formula; symmetry; case; functional; remark; IP [eV]; experiment
ordered Sn0.2Ge0.8Se0.4Te0.6 (11-20) surface; R3m, no. 160; 6.2 Å thin film; HSE12; doubtful: the cell's symmetry or starting geometry may have kept it from a lower structure; 5.24; -
beta-SrHN (010) surface; -; 7.8 Å thin film; DFT-r2SCAN; -; 3.12; -
Ga2SSeTe; Cm; (010) surface, 9.7 Å film; r²SCAN+D3(BJ)-ATM+SOC; -; 5.70; -
BiGaSe3; P21/m; (010) surface, 11.7 Å film; DFT-r2SCAN; doubtful: the cells may differ in a second way, such as a distortion that only some of them made, so their differences needn't come from the stated change; 5.62; -
ordered Mg0.2Cd0.8S0.6Te0.4 (100) surface; I-4m2, no. 119; 8.6 Å thin film; r²SCAN+D3(BJ)-ATM; -; 5.68; -
CuInS2; Pnma; (100) surface, 6.4 Å film; SOGGA; -; 5.66; CuInS2 (I-42d): ionisation energy = 5.05 eV
MgLa2ZrO6 (010) surface; P21/c, no. 14; 5.8 Å thin film; r²SCAN+D3(BJ); -; 5.37; -
RhTeBr; C2/m, no. 12; sheet, 3L; HSE06+D3; -; 5.89; -
alpha-OsP4 (010) surface; -; 4.7 Å thin film; MVS; -; 5.70; -
InSnTe; -; sheet; DFT (LDA); -; 4.96; -
HfSnS4; Pmc21, no. 26; sheet, 2L; r²SCAN+D3(BJ); -; 6.91; -
ordered MoS1.5Se0.5; Pmc21, no. 26; sheet, 4L; HSE06+D3; doubtful; 6.18; -